Calculated properties

Compound  Space group  Method  Effective mass of electrons [m0]
Cs4BeSb2  R-3m  r2SCAN+D3(BJ)-ATM  0.34